Computed values

Task: estimate the r²SCAN result for ThTc3B2 in P6/mmm, No. 191.
Answer: mass density 10.73 g/cm³, decomposition energy (negative if stable) 79 meV atom⁻¹, cohesion energy 6.50 eV/atom and total density of states (TDOS) at EF 0.85 per eV per atom

Q: What does r2SCAN+D4 give for Lu2C in Fd-3m, No. 227?
A: The mass density is 9.84 g/cm³, the decomposition energy (negative if stable) is 8 meV atom⁻¹ and the total density of states (TDOS) at EF is 0.50 per eV per atom.

Q: What does r2SCAN+rVV10 give for Y5Zr4N8F2 in R-3m, No. 166?
A: The mass density is 6.35 g/cm³, the cohesion energy is 6.84 eV/atom and the total density of states (TDOS) at EF is 0.212 per eV per atom.

Task: estimate the r²SCAN result for Rb2NaGdH6 in Fm-3m.
Answer: mass density 3.16 g/cm³ and cohesion energy 2.39 eV/atom

Q: What does r²SCAN give for Zr3HgC2Sb2 in R-3m?
A: The mass density is 7.45 g/cm³, the decomposition energy (negative if stable) is 39 meV atom⁻¹, the cohesion energy is 5.43 eV/atom and the total density of states (TDOS) at EF is 0.15 per eV per atom.

Task: estimate the r²SCAN result for PdPt4Ag5F2 in P-3m1, No. 164.
Answer: mass density 13.63 g/cm³, decomposition energy (negative if stable) 66 meV atom⁻¹, cohesion energy 3.96 eV/atom and total density of states (TDOS) at EF 0.53 per eV per atom

Task: estimate the r2SCAN+rVV10 result for CsSc18Te21 in P-62m, No. 189.
Answer: mass density 5.12 g/cm³, decomposition energy (negative if stable) 25 meV atom⁻¹, cohesion energy 4.63 eV/atom and total density of states (TDOS) at EF 0.41 per eV per atom

Task: estimate the r2SCAN+rVV10 result for CsHf12Ga3C6Bi6 in P-62m.
Answer: mass density 10.45 g/cm³, decomposition energy (negative if stable) 2 meV atom⁻¹, cohesion energy 6.17 eV/atom and total density of states (TDOS) at EF 0.39 per eV per atom